DFT results

Cd₄Zn₂Se₅Te in P3m1, neutral cadmium antisite on the zinc site (next to 4 Se), 36-atom cell by PBEsol → calculated electronic gap between occupied and empty levels 0.000 eV
PtSi (platinum silicide), (100) film, about 8 Å thick by LDA → near-Fermi-level density of states (DOS, window half-width ≈ 0.2 eV) 0.358 states/eV per atom
(001)-oriented YbAu₃ surface in Pmmn, 5.2 Å film by HSE06 (remark: doubtful: the cells may differ in a second way, such as a distortion that only some of them made, so their differences needn't come from the stated change) → near-Fermi-level density of states (DOS, window half-width ≈ 0.2 eV) 0.232 states/eV per atom
In₂Ga₄P₃Sb₃ in P3m1, neutral indium vacancy (next to 3 P and 1 Sb), 48-atom cell by r2SCAN (remark: doubtful: the moment doesn't fit the electron count, so bands are partly filled on this k-mesh) → total spin moment m_s of the cell 0.778 μB, largest local magnetic moment (spin contribution) 0.079 μB
Y2Pt3PdGe4 in C222, Ni substituting for Pt (4-fold site), 1 in 9 by PBEsol → near-Fermi-level density of states (DOS, window half-width ≈ 0.4 eV) 0.483 states/eV per atom
(010)-oriented Ru₂CuAl₃ surface in Cmmm, 12.5 Å film by PBEsol → γ_surf 2.23 J m-2
Pd₂ZnSi₂ in C2/m by r2SCAN → θ_D from elastic constants 361.3 K
ordered WSe₀.₇₅Te₁.₂₅ in P3m1, substitutional arsenic on the tellurium site (site 3 of 5), 1 in 15 by rVV10 (remark: doubtful) → calculated maximum gap around the Fermi energy 0.490 eV
K₄ZnCdPbSn in Cm by HSE12s (remark: doubtful: it includes the strain energy of another functional's geometry) → alloy formation enthalpy from the Amm2 parent compounds K₄Zn₂PbSn and K₄Cd₂PbSn 0.075 meV per atom
V₅Al₃ in I4̄m2 by optPBE-vdW → near-Fermi-level density of states (DOS, window half-width ≈ 0.2 eV) 0.724 states/eV per atom
TiIrCo₆ in P4/mmm, substitutional platinum on the iridium site, 1 in 4 by PBEsol+DMFT → maximum long-time d-shell magnetic moment in the paramagnetic phase 0.439 μB, maximum short-time (τ = 0) d-shell moment 1.606 μB
WSnS2Se2 in Cm, sheet, 1 layer by r2SCAN+rVV10 (remark: doubtful) → E_vac − E_F 5.83 eV
Pb4SSe2Te in P4/mmm by r2SCAN → conduction-band effective mass 0.15 mₑ
Ta₄AlSi in P4/mcc by HSE06 → near-Fermi-level density of states (DOS, window half-width ≈ 0.4 eV) 0.444 states/eV per atom
ordered In₀.₃₇₅Ga₀.₃₇₅Al₀.₂₅As in R3m, neutral arsenic vacancy (site 4 of 8), 64-atom cell, from the pure elements by PBEsol (remark: doubtful) → energy of formation 2.03 eV
PtPdS4 in C2/m, Cl substituting for S (next to 2 Pd and 1 Pt), 1 in 24 by LDA (remark: doubtful: the moment doesn't fit the electron count, so bands are partly filled on this k-mesh) → total spin moment m_s of the cell 0.673 μB, largest local magnetic moment (spin contribution) 0.095 μB